Compound & Case & Method & Remark & Result \\
\hline
pristine Cu(111) & SiH2I2 adsorbed, 0.88 nm² cell & r²SCAN+rVV10 & the adsorbed molecule has a nearly broken bond & change in the cell's dipole moment on adsorption (positive if its positive end points outward) 0.22 e Å; Φ(with adsorbate) − Φ(without adsorbate) -0.44 eV; zero-point correction to the adsorption energy, ΔE_ZPE -0.03 eV; adsorption entropy ΔS_ads at 250 °C and 1 bar, harmonic approximation -165 J/(mol K) \\
non-crystalline TiO2 with 4.1 surface OH groups per square nanometer & HfCl4 adsorbed, 1.46 nm² cell & r²SCAN+rVV10 & one patch of a glass that a learned potential made & change in the cell's dipole moment on adsorption (positive if its positive end points outward) -0.67 e Å; zero-point correction to the adsorption energy, ΔE_ZPE 0.06 eV; adsorption entropy ΔS_ads at 250 °C and 1 bar, harmonic approximation -187 J/(mol K) \\
amorphous Si3N4 with 4.3 NH2 and 4.3 NH per nm², carrying the product of Ru(dmbd)(CO)3 → Ru(dmbd)(CO)2* + CO & H2 adsorbed, 1.16 nm² cell & r²SCAN+rVV10 & one patch of a glass that a learned potential made; the slab has a lower form & change in the cell's dipole moment on adsorption (positive if its positive end points outward) 0.02 e Å; zero-point correction to the adsorption energy, ΔE_ZPE 0.06 eV; adsorption entropy ΔS_ads at 250 °C and 1 bar, harmonic approximation -78 J/(mol K) \\
a-SiO2 with 4.1 F/nm² & (cyclopentadienyl)tris(dimethylamido)hafnium adsorbed, 1.45 nm² cell & r²SCAN+rVV10 & one patch of a glass that a learned potential made; the slab has a lower form & change in the cell's dipole moment on adsorption (positive if its positive end points outward) 0.88 e Å; zero-point correction to the adsorption energy, ΔE_ZPE 0.17 eV; adsorption entropy ΔS_ads at 250 °C and 1 bar, harmonic approximation -272 J/(mol K) \\
clean TiSi2(001) with the C54 structure & tetrakis(dimethylamido)molybdenum adsorbed, 1.57 nm² cell & r²SCAN+rVV10 & the slab has a lower form & change in the cell's dipole moment on adsorption (positive if its positive end points outward) 0.84 e Å; Φ(with adsorbate) − Φ(without adsorbate) -1.00 eV; zero-point correction to the adsorption energy, ΔE_ZPE 0.11 eV; adsorption entropy ΔS_ads at 250 °C and 1 bar, harmonic approximation -310 J/(mol K) \\
amorphous Al2O3 with 7.2 OH per nm² & H2 adsorbed on a full inhibitor layer of ethanol (bound by EtOH + OH* → C2H5O* + H2O; 5.4 per nm²), 1.11 nm² cell & r²SCAN+rVV10 & one patch of a glass that a learned potential made; the reference surface relaxed to a lower form; the slab has a lower form & change in the cell's dipole moment on adsorption (positive if its positive end points outward) -0.01 e Å; zero-point correction to the adsorption energy, ΔE_ZPE 0.09 eV; adsorption entropy ΔS_ads at 250 °C and 1 bar, harmonic approximation -95 J/(mol K) \\
hydroxylated monoclinic ZrO2(-111), with 4.5 bridging OH per nm² & (dimethylamino)trimethylsilane adsorbed, 1.33 nm² cell & r²SCAN+rVV10 & includes a rearrangement of the surface & change in the cell's dipole moment on adsorption (positive if its positive end points outward) 0.26 e Å; zero-point correction to the adsorption energy, ΔE_ZPE 0.08 eV; adsorption entropy ΔS_ads at 250 °C and 1 bar, harmonic approximation -209 J/(mol K) \\
H-passivated Si(100)-2×1 with each dimer atom bonded to one H & butanal adsorbed, 1.18 nm² cell & r²SCAN+rVV10 & - & change in the cell's dipole moment on adsorption (positive if its positive end points outward) 0.40 e Å; zero-point correction to the adsorption energy, ΔE_ZPE 0.02 eV; adsorption entropy ΔS_ads at 250 °C and 1 bar, harmonic approximation -154 J/(mol K) \\
pristine Ru(0001) & MoOF4 adsorbed, 1.01 nm² cell & r²SCAN+rVV10 & the adsorbed molecule has a nearly broken bond & change in the cell's dipole moment on adsorption (positive if its positive end points outward) -0.46 e Å; Φ(with adsorbate) − Φ(without adsorbate) 0.78 eV; zero-point correction to the adsorption energy, ΔE_ZPE -0.01 eV; adsorption entropy ΔS_ads at 250 °C and 1 bar, harmonic approximation -184 J/(mol K) \\
2×1 reconstruction of the Si0.5Ge0.5 (100) surface terminated with one hydrogen per dimerized atom & PH3 adsorbed, 1.22 nm² cell & r²SCAN+rVV10 & one random arrangement of the alloy & change in the cell's dipole moment on adsorption (positive if its positive end points outward) 0.09 e Å; zero-point correction to the adsorption energy, ΔE_ZPE 0.04 eV; adsorption entropy ΔS_ads at 250 °C and 1 bar, harmonic approximation -111 J/(mol K) \\
amorphous MoO3 with 4.1 OH per nm² (a model of molybdenum's native oxide) & tricarbonyl(2,3-dimethylbutadiene)ruthenium adsorbed, 1.46 nm² cell & r²SCAN+rVV10 & an electron probably moves on adsorption; one patch of a glass that a learned potential made & change in the cell's dipole moment on adsorption (positive if its positive end points outward) 0.10 e Å; zero-point correction to the adsorption energy, ΔE_ZPE 0.03 eV; adsorption entropy ΔS_ads at 250 °C and 1 bar, harmonic approximation -204 J/(mol K) \\
amorphous HfO2 with 6.7 F per nm² & aniline adsorbed, 1.19 nm² cell & r²SCAN+rVV10 & includes a rearrangement of the surface; one patch of a glass that a learned potential made; the slab has a lower form & change in the cell's dipole moment on adsorption (positive if its positive end points outward) 0.32 e Å; zero-point correction to the adsorption energy, ΔE_ZPE 0.08 eV; adsorption entropy ΔS_ads at 250 °C and 1 bar, harmonic approximation -179 J/(mol K) \\
bare W(110) & aniline adsorbed, 1.13 nm² cell & r²SCAN+rVV10 & - & change in the cell's dipole moment on adsorption (positive if its positive end points outward) 0.80 e Å; Φ(with adsorbate) − Φ(without adsorbate) -1.30 eV; zero-point correction to the adsorption energy, ΔE_ZPE -0.07 eV; adsorption entropy ΔS_ads at 250 °C and 1 bar, harmonic approximation -217 J/(mol K) \\
bare Co(0001) & MoOCl4 adsorbed, 0.84 nm² cell & r²SCAN+rVV10 & the adsorbed molecule has a nearly broken bond & change in the cell's dipole moment on adsorption (positive if its positive end points outward) -0.22 e Å; Φ(with adsorbate) − Φ(without adsorbate) 0.48 eV; zero-point correction to the adsorption energy, ΔE_ZPE -0.02 eV; adsorption entropy ΔS_ads at 250 °C and 1 bar, harmonic approximation -175 J/(mol K) \\
4H-SiC(0001) slab with every top-layer silicon atom terminated by one OH group & MoOCl4 adsorbed, 0.98 nm² cell & r²SCAN+rVV10 & an electron probably moves on adsorption; on the hexagonally stacked one of this polytype's two terraces & change in the cell's dipole moment on adsorption (positive if its positive end points outward) -0.31 e Å; zero-point correction to the adsorption energy, ΔE_ZPE 0.01 eV; adsorption entropy ΔS_ads at 250 °C and 1 bar, harmonic approximation -168 J/(mol K) \\
a-WO3 surface (4.1 OH nm⁻²) representing the native oxide of tungsten & HfI4 adsorbed, 1.46 nm² cell & r²SCAN+rVV10 & one patch of a glass that a learned potential made & change in the cell's dipole moment on adsorption (positive if its positive end points outward) -0.16 e Å; zero-point correction to the adsorption energy, ΔE_ZPE 0.01 eV; adsorption entropy ΔS_ads at 250 °C and 1 bar, harmonic approximation -192 J/(mol K) \\
AlN(0001) with three NH2 and one NH3 per four surface Al atoms & ethanol adsorbed, 1.00 nm² cell & r²SCAN+rVV10 & the polar slab has an unscreened field & change in the cell's dipole moment on adsorption (positive if its positive end points outward) -0.15 e Å; zero-point correction to the adsorption energy, ΔE_ZPE 0.04 eV; adsorption entropy ΔS_ads at 250 °C and 1 bar, harmonic approximation -151 J/(mol K) \\
pristine Pt(111) & (dimethylamino)trimethylsilane adsorbed, 1.07 nm² cell & r²SCAN+rVV10 & its electronic state is in doubt & change in the cell's dipole moment on adsorption (positive if its positive end points outward) 0.95 e Å; Φ(with adsorbate) − Φ(without adsorbate) -1.61 eV; zero-point correction to the adsorption energy, ΔE_ZPE 0.01 eV; adsorption entropy ΔS_ads at 250 °C and 1 bar, harmonic approximation -202 J/(mol K) \\
amorphous Ta2O5 with 4.7 OH per nm² & Hf(NO3)4 adsorbed, 1.27 nm² cell & r²SCAN+rVV10 & one patch of a glass that a learned potential made; the slab has a lower form & change in the cell's dipole moment on adsorption (positive if its positive end points outward) -0.77 e Å; zero-point correction to the adsorption energy, ΔE_ZPE 0.08 eV; adsorption entropy ΔS_ads at 250 °C and 1 bar, harmonic approximation -241 J/(mol K) \\
bare TiN(100) surface & (tert-butyl)(dimethylamino)dimethylsilane adsorbed, 1.16 nm² cell & r²SCAN+rVV10 & - & change in the cell's dipole moment on adsorption (positive if its positive end points outward) 0.41 e Å; Φ(with adsorbate) − Φ(without adsorbate) -0.65 eV; zero-point correction to the adsorption energy, ΔE_ZPE 0.06 eV; adsorption entropy ΔS_ads at 250 °C and 1 bar, harmonic approximation -222 J/(mol K) \\
bare NiSi(010), in the setting Pnma, whose b is the shortest axis & (dimethylamino)trimethylsilane adsorbed, 1.13 nm² cell & r²SCAN+rVV10 & the slab has a lower form & change in the cell's dipole moment on adsorption (positive if its positive end points outward) 0.95 e Å; Φ(with adsorbate) − Φ(without adsorbate) -1.52 eV; zero-point correction to the adsorption energy, ΔE_ZPE 0.05 eV; adsorption entropy ΔS_ads at 250 °C and 1 bar, harmonic approximation -211 J/(mol K) \\
pristine Mo(110) & H2 adsorbed on a full inhibitor layer of hexanethiol (bound by HexSH → C6H13* + S* + ½ H2; 2.6 per nm²), 1.54 nm² cell & r²SCAN+rVV10 & - & change in the cell's dipole moment on adsorption (positive if its positive end points outward) 0.01 e Å; Φ(with adsorbate) − Φ(without adsorbate) -0.01 eV; zero-point correction to the adsorption energy, ΔE_ZPE 0.04 eV; adsorption entropy ΔS_ads at 250 °C and 1 bar, harmonic approximation -64 J/(mol K) \\